intermediate in the aqueous cleavage of the Si-Si bond of SiH(SiH3)F-SiH3 (a cluster model of silicon) by OH⁻ with N(CH3)4⁺, 3 further explicit waters, etchant at 1 mol/L, its parts already together, associative path; at this point: adduct by ωB97M-V/SMD//B3LYP-D4 => Si-Si Wiberg bond order (bond to the leaving group) 0.96, intrinsic atomic orbital charge on the central Si 0.72 e, intrinsic atomic orbital charge on the leaving Si 0.35 e, Si-O Wiberg bond order (new bond) 0.65
(001) facet of monoclinic-phase HfO₂, fluorinated to 7.6 bridging F per nm², surface O atom (bonded to 2 Hf, and to Si of the adsorbate; 0.1 Å below the adsorbate-free surface's top heavy atom) beside reacted SiF4 (split into F3Si (on Hf and O) and F (on Hf)), areal coverage of 0.95 per square nanometer by r2SCAN+rVV10 (remark: one of several forms of this termination; the surface is metastable, as it has a lower form; other products may be lower) => shortest bond length O-Hf 2.15 Å, longest bond length O-Hf 2.20 Å, bond length O-Si (to the adsorbate) 1.60 Å
gallium zinc oxide (amorphous, 1 Ga per 2 Zn), O atom (bonded to 2 Ga and 1 Zn; 2.85 Å from the defect) at an O vacancy (charge +2; the missing O was bonded to 1 Ga and 2 Zn; nearest metals Zn at 2.3 Å, Zn at 2.6 Å, Ga at 2.9 Å, Zn at 3.1 Å and Zn at 3.1 Å) by HSE06 on r2SCAN geometries (remark: such values missed their lab check; a learned potential made the glass) => quadrupole coupling C_Q of ¹⁷O 4.44 MHz
Mo3Al [Pm-3n], Li migration by the vacancy mechanism, on Mo's site, paired with a vacancy of Mo by PBEsol on r2SCAN geometries (remark: not checked against measurements) => solute-vacancy binding energy (positive if they attract) 0.76 eV
Cl substituting for Ni at the coincidence interface of Si-terminated NiSi2(111) with Si-terminated 3C-SiC(111), one solute atom per 1.13 nm², matched at 9:13 surface cells, rotated by 13.9°, SiC strained by 2.9% and 2.9% by RPBE (remark: the same calculation in r2SCAN missed its lab check; an idealized interface, with no sites tried inside the SiC; the conductor would break within itself first) => Rice-Wang change in the work of separation per solute atom (negative if embrittling) (solute on the NiSi2 fracture surface) -2.54 eV
GaF3(01-12) with one added GaF3 unit, ligand transfer F* + SiCl4 → Cl* + SiFCl3, which hands Cl to the added Ga atom (originally bonded to 6 F), 2.01 nm² cell by RPBE//r2SCAN+rVV10 (remark: not checked against measurements; the product has a lower form) => reaction energy (from the separated reactants to the separated products) -0.45 eV
bare tetragonal SrTiO3(001), TiO2-ended, 1.21 nm² cell by r2SCAN+rVV10 => highest occupied level of the slab's upper half (relative to vacuum) -5.50 eV, lowest unoccupied level of the slab's upper half (relative to vacuum) -3.78 eV
AbbA BccB AbbA BaaB-stacked 4-layer GaSe, anion positions in capital letters, lowest atomic plane first by DFT (LDA) (remark: not checked against measurements) => valence band maximum relative to the vacuum above -5.322 eV, conduction band minimum relative to the vacuum above -4.127 eV
cristobalite-like GeSe2 [I-42d], interstitial Fe by r2SCAN+rVV10 with HSE06 band edges (remark: a lower state may be missing) => zero phonon line (hole capture at charge -1) 1.47 eV, relaxation energy (hole capture at charge -1) 0.46 eV, mean phonon energy (hole capture at charge -1) 16 meV, lower bound on the Huang Rhys factor (hole capture at charge -1) 29.0, classical barrier to nonradiative capture (hole capture at charge -1) 0.55 eV, emission width at 300 K (hole capture at charge -1) 0.37 eV
single Mn adatom on F-terminated Si(111) (one F per surface Si atom) by transition-state theory on HSE06//r2SCAN+rVV10 with r2SCAN+rVV10's prefactor (remark: the same calculation in r2SCAN+rVV10 missed its lab check on barriers; the program warned about an electronic state; functionals disagree on its spin; an idealized termination) => rate per path of hopping in the easiest direction (25 °C) 1.6e+10 s⁻¹, rate per path of hopping in the easiest direction (100 °C) 4.3e+10 s⁻¹
gas-phase formation of Ti(CH₃O)₂F₂ and HF from Ti(CH₃O)F₃ and CH₃OH by protonolysis by ωB97M-V//ωB97X-D3(BJ) (remark: this method missed its lab check on transition metals' reaction enthalpies) => reaction enthalpy at 298 K 32.2 kJ/mol, Gibbs energy of reaction at 100 °C and 1 bar 34.2 kJ/mol, Gibbs energy of reaction at 200 °C and 1 bar 35.5 kJ/mol, Gibbs energy of reaction at 300 °C and 1 bar 36.8 kJ/mol, Gibbs energy of reaction at 400 °C and 1 bar 38.2 kJ/mol
boron-assisted abstraction RhCl(PF₃)₂* + B* → Rh(PF₃)₂* + BCl* on Rh(211) precovered with 11.2 B per nm², 1.78 nm² of surface per periodic cell by RPBE//rev-vdW-DF2 (remark: the clean surface was searched harder than the layer; the clean surface's cell may differ in width) => energy of the transition state less that on the clean surface, both relative to the gas -0.04 eV
heavily phosphorus-doped Si₃Ge (P-4m2, doping concentration 1.9 × 10²⁰ cm⁻³, 0.521% of the Si sublattice), ordered alloy, neutral dopants repeated periodically, site with 4 Si neighbors, r2SCAN lattice constants of the undoped host, site symmetry -42m, SOC neglected by TASK on r2SCAN geometries (remark: not checked against measurements; another form is close in energy, and other methods may prefer it) => band velocity relative to the undoped band's (corrected for the array's band folding, at the Fermi surface) 1, spectral weight kept by the unfolded band (at the Fermi surface) 99 %, share of the band on P (at the Fermi surface) 0.8 %, share of the band on the replaced atom before doping (at the Fermi surface) 0.2 %
(101) face of α-cristobalite (SiO₂) bearing 4.9 single silanols (≡Si–OH) per square nanometre, reaction O-Ti(OMe)3* + H2O → O-Ti(OH)(OMe)2* + MeOH (co-reactant's ligand exchange; following O-H* + Ti(OMe)4 → O-Ti(OMe)3* + MeOH; the grafted Ti is bonded to one O and one OH of the surface), calculated in a cell of 1.63 square nanometers by HSE06-D3(BJ)//r2SCAN+rVV10 => calculated gap of the thin slab with its surface states (before the step) 5.65 eV, highest occupied level of the slab (before the step, relative to vacuum) -7.62 eV, lowest unoccupied level of the slab (before the step, relative to vacuum) -1.96 eV, calculated gap of the thin slab with its surface states (at the transition state) 5.84 eV, calculated gap of the thin slab with its surface states (after the step, with any gaseous product gone) 6.38 eV, highest occupied level of the slab (after the step, with any gaseous product gone, relative to vacuum) -8.11 eV
the reaction CH3CH2OH* → CH2CH2OH* + H* on Mo(110) precovered with 4.5 N(CH3)2 per nm², 1.12 nm² cell by r2SCAN+rVV10//rev-vdW-DF2 (remark: not checked against measurements; the layer rearranges into a higher form than its reference, and a lower one may exist) => reaction energy (each species adsorbed separately) -0.33 eV
Ni₃Si (trinickel silicide) [Pm-3m, cubic], complex formed by a nickel-site vacancy and an interstitial carbon atom by LAK + defect scattering theory (remark: not checked against measurements; may not be converged with the cell's size) => residual resistivity in the dilute limit 48.1 μΩ cm per at.%
indium zinc oxide (amorphous, 5 In per 1 Zn), O atom (bonded to 4 In; 3.94 Å from the defect) at interstitial H (charge +1; as a hydroxyl; nearest metals Zn at 2.3 Å, In at 2.4 Å, In at 2.4 Å, In at 2.6 Å and In at 3.7 Å) by DFT-r2SCAN (remark: such values missed their lab check; a learned potential made the glass) => quadrupole coupling C_Q of ¹⁷O 2.00 MHz, field-gradient asymmetry η 0.42
monoclinic zirconium(IV) oxide, complex formed by scandium incorporated on the zirconium sublattice and chlorine incorporated on the oxygen sublattice, charge -1, spin 1/2, on the O site with 3 Zr at a mean 2.09 Å, about C1 symmetry, nucleus: Zr with 7 O at 2.05 to 2.30 Å, 3.29 Å from the atom with the most spin by r2SCAN on HSE06 geometries (remark: hardly checked against measurements for such a metal; the orbital term is left out, and may be large; the isotropic part lacks core polarization; in a test radical the isotropic part was over 25% off the all-electron value) => axial ⁹¹Zr hyperfine coupling b (A∥ = a + 2b) -0.81 MHz
HfZrO₄ (hafnium zirconate) [Pc, monoclinic], chromium incorporated on the hafnium sublattice, polar orthorhombic phase, Hf and Zr in alternate (001) planes, charge 0, spin 1, about C1 symmetry, nucleus: Cr with 6 O at 1.79 to 2.15 Å, part of the defect and with the most spin by DFT-HSE06 (remark: transition-metal guests' couplings missed their lab check; the orbital term is left out, and may be large) => principal ⁵³Cr hyperfine value (smallest in size) 5.59 MHz, principal ⁵³Cr hyperfine value (middle in size) 39.8 MHz, principal ⁵³Cr hyperfine value (largest in size) 40.6 MHz, core-polarization part of the isotropic ⁵³Cr hyperfine coupling 59.5 MHz
one additional Ar atom incorporated in an amorphous Ta₃₆Si₁₄N₅₀ matrix, in one cell, at the most stable site, with nearby atoms N 2.55, N 2.57, N 2.80, N 2.81, Si 2.82, N 2.85, Si 2.89, Ta 3.05, Ta 3.14, Ta 3.25, Ta 3.41, Ta 3.55, Ta 3.74, Ta 3.88 Å away, without zero-point energy by DFT-r2SCAN (remark: not checked against measurements; a learned potential made the glass) => solution energy at the most stable site (per atom, from Ar gas) 3.21 eV
Ga₂O₃ (gallium sesquioxide) [R-3c, rhombohedral], corundum prototype, [0001] tensile test, uniaxial stress state by HSE06 on r2SCAN geometries (remark: the same calculation in r2SCAN missed its lab check; in r2SCAN an instability sets in before the peak) => ideal tensile strength (estimated at r2SCAN's peak strain) 48.8 GPa
gallium zinc oxide (amorphous, 5 Ga per 1 Zn), O atom (bonded to 3 Ga; 3.48 Å from the defect) at an O vacancy holding one H (charge +1; as H on metal; the missing O was bonded to 3 Ga; nearest metals Ga at 1.8 Å, Ga at 2.1 Å, Ga at 2.9 Å, Ga at 3.1 Å and Ga at 3.7 Å) by DFT-r2SCAN (remark: such values missed their lab check; a learned potential made the glass; includes a lasting rearrangement of the glass) => quadrupole coupling C_Q of ¹⁷O 5.25 MHz, field-gradient asymmetry η 0.33
TaSi2 [P6222], La migration by the vacancy mechanism, on Si's site, paired with a vacancy of Si by DFT-r2SCAN (remark: not checked against measurements; activation energies built on it missed their lab check) => migration barrier (along [001]) 2.98 eV, upper bound on the migration barrier (in all three dimensions) 3.50 eV, top of the highest hop in which the guest moves (above the lowest guest-vacancy pair) 2.98 eV
pristine (110) facet of rutile-type TiO₂, C atom (in CHO2; bonded to H and 2 O) of reacted HCOOH (split into CHO2 (on Ti) and H (on O)), areal coverage of 0.87 per square nanometer by r2SCAN ΔSCF on r2SCAN+rVV10 geometries (remark: other products may be lower; less sure, as electrons probably drifted into a level that the hole pulls down) => core-level C 1s binding energy (from the vacuum level of the adsorbate-free surface, calibrated to one measured line) 294.53 eV